Computed values

TaPt3S4Se4 (P3m1); rVV10; DOS within ~0.4 eV of EF: 0.275 states/eV per atom
Rb2TeBr4I2 (I4/m, No. 87), (1 0 1) facet, slab thickness = 12.7 Å; r²SCAN+rVV10; calculated energy band gap: 2.0 eV
HfTe (P4/nmm, No. 129); LDA; DOS within ~0.2 eV of EF: 0.506 states/eV per atom; average Fermi velocity: 3.233 10⁵ m/s
Zr2Ti3N5 (Immm, No. 71), (0 1 0) facet, slab thickness = 4.4 Å; r2SCAN; calculated energy band gap: 0.0 eV
La2Pt3NiIn2 (P3m1, No. 156); PET-OMat-S (machine-learned potential); V/N: 22 Å^3/atom
Sc4In3N7 (Imm2, No. 44), carbon-for-nitrogen substitution (C_N) (site 3 of 7), 1 out of 14; r²SCANh; calculated width of the largest electronic gap close to EF: 1.343 eV; calculated E_LUMO − E_HOMO: 0.000 eV
V2Fe3Al, (101) film, about 11 Å thick ({310} on the underlying cubic axes), with Cu for the outermost Fe; PBEsol; magnetic moment per atom: 0.1 μB per atom
Au6GeBi2 (P-3m1, No. 164), (0001) facet, slab thickness = 17.4 Å; HSE03; workfunction: 4.6 eV